DFT results

r2SCAN with HSE06 band edges predicts that a nitrogen vacancy defect in alpha-magnesium nitride (site 8a at 0 0 0) has a ZPL position for electron capture by a center of charge +2 of 1.66 eV, a structural relaxation energy after a defect of charge +2 captures an electron of 0.56 eV, an average phonon energy for electron capture in charge state +2 of 50 meV, a lower-bound estimate of the Huang–Rhys parameter S for electron trapping in charge state +2 of 11.1, a classical activation energy for non-radiative electron capture by a centre of charge +2 of 0.54 eV and a free-to-bound emission peak (radiative electron capture, initial q = +2) of 1.10 eV.

r2SCAN with HSE06 band edges predicts that Mg on Al's site in Y4Al2O9 (P21/c) (site 4e at 0.09 0.68 0.38) has a full width at half maximum of the emission band at 300 K for electron capture at charge 0 of 0.77 eV.

r2SCAN predicts that a substitutionally disordered alloy of CuSc0.367Ga0.633O2 (R-3m) has an avg. NN spacing (Sc–O) of 2.10 Å and an avg. NN spacing (Ga–O) of 2.00 Å.

r2SCAN predicts that a neutral manganese vacancy defect in tetragonal Mn3P (I-4) (site 8g at 0.18 0.72 0.49, Mn-rich) has an E_f (unrelaxed) of 1.11 eV and a net magnetic moment change Δμ of 3 Bohr magnetons.

r2SCAN+rVV10 gives the (0001) surface of ilmenite-type TiSnO3 (Sn-terminated, with 3 O beneath, from the bulk band edges) an IP of 4.6 eV.

r2SCAN+rVV10 predicts that monoclinic Ag2In2SeS3 (C2) has an E_hull of 7 meV per atom, an atomization energy per atom of 3.48 eV per atom and a theoretical density of 5.15 g/cm3.

r2SCAN predicts that a dilute solid solution of gallium in tetragonal dimolybdenum nitride (remark: it replaces Mo) has a solution energy at the solubility limit of 1.50 eV and a solute misfit volume of 0.0 Å³ per solute atom.

r2SCAN predicts that the (110) surface of SrCeI4 (C2/c) (ending in SrI over I) has a local magnetic moment of the topmost Ce atoms of 1.48 Bohr magnetons.

r2SCAN gives the (001) surface of ScSi (Pnma) (ending in Sc over Si) a specific surface energy of 1.5 J/m2.

r2SCAN predicts that the (10-10) surface of hexagonal URhIn (P-62m) (terminated by half a plane of URhIn, with In beneath) has a local magnetic moment of the topmost U atoms of 2.33 Bohr magnetons.

r2SCAN gives the (101) surface of tetragonal Fe5SiB2 (I4/mcm) (terminated by half a plane of Si, with Fe beneath) a specific surface energy of 2.7 J/m2.

r2SCAN predicts that a substitutionally disordered alloy of Al3.5Ir0.5C3 (R-3m) has an atomic volume of 12 A^3/atom.

r2SCAN+rVV10 predicts that the (101) surface of Ba4P2O (I4/mmm) (ending in half a plane of BaO over Ba, from the bulk band edges) has an IP of 2.2 eV.

r2SCAN+rVV10 with HSE06 band edges gives substitutional gadolinium on the lithium site in rhombohedral Cs2LiScCl6 (R-3m) (remark: further charges may be stable) a number of unpaired non-4f electrons (q = +2) of 0.00 and a number of unpaired non-4f electrons (q = +1) of 1.

r2SCAN+rVV10 gives the (001) surface of BiSbSe3 (Pnma) (ending in Se over Sb) a specific surface energy of 0.2 J/m2.

r2SCAN+rVV10 with HSE06 band edges gives Mg vacancy in chalcopyrite MgSnAs2 (I-42d) (in the growth that favours it most) (remark: further charges may be stable) a formation energy E_f of the defect with charge +2 for a Fermi level at the top of the valence band of 1.50 eV, a formation energy E_f of the defect with charge +1 for a Fermi level at the top of the valence band of 1.81 eV, a formation energy E_f of the defect with charge 0 for a Fermi level at the top of the valence band of 2.26 eV, a formation energy E_f of the defect with charge -1 for a Fermi level at the top of the valence band of 2.82 eV and a formation energy E_f of the defect with charge -2 for a Fermi level at the top of the valence band of 3.28 eV.

r2SCAN+rVV10 gives the (110) surface of monoclinic Ag2Ga2TeSe3 (C2) (Se-terminated, with Ga beneath and, on the other side, Ag-terminated, with Se beneath) a surface energy averaged over both terminations of 0.49 J/m2 and an isotropic part of the mean tensile surface stress of -0.1 N/m.

r2SCAN predicts that the (100) surface of Hf2CuAu (P4mm) (ending in half a plane of HfCu over HfAu) has a Δz of surface Cu (positive away from the slab center) of -0.23 Å and a Δz of surface Hf (positive away from the slab center) of -0.22 Å.

r2SCAN gives the (100) surface of tetragonal NbRh2Cu (P4/mmm) (RhCu-terminated, with NbRh beneath and, on the other side, NbRh-terminated, with RhCu beneath) a surface energy averaged over both terminations of 2.41 J/m2 and an isotropic part of the mean tensile surface stress of 3.2 N/m.

r2SCAN with HSE06 band edges predicts that substitutional potassium on the barium site in trigonal BaGeTeO6 (P312) (in the growth that favours it most) has a formation energy E_f of the defect with charge 0 for a Fermi level at the top of the valence band of 1.89 eV and a formation energy E_f of the defect with charge -1 for a Fermi level at the top of the valence band of 3.12 eV.

PBE0 predicts that hydrogen at an interstitial site paired with a nitrogen antisite on the boron site in h-boron nitride (P63/mmc) (remark: some electrons of N_B–H_i(-3) may be the host's own; N_B–H_i(-3) may not be converged) has a (3−/2−) charge transition level above the VBM of 5.43 eV.

r2SCAN with HSE06 band edges gives a selenium vacancy defect in orthorhombic copper zinc silicon selenide (Cu2ZnSiSe4) (Pmn21) (site 2a at 0 0.35 0.87, in the growth that favours it most) (remark: further charges may be stable) a formation energy E_f of the defect with charge 0 for a Fermi level at the top of the valence band of 2.04 eV.

r2SCAN+rVV10 gives the (100) surface of monoclinic Ca2ScHfBi4 (P2/m) (terminated by half a plane of Bi, with Bi and CaHf beneath and, on the other side, terminated by half a plane of Bi, with CaSc beneath) a surface energy averaged over both terminations of 1.03 J/m2 and an isotropic part of the mean tensile surface stress of 0.4 N/m.

r2SCAN gives the (02-1) surface of triclinic CuZn3InS5 (P1) (CuZn3InS5-terminated, with S beneath, from the bulk band edges) an IP of 5.4 eV.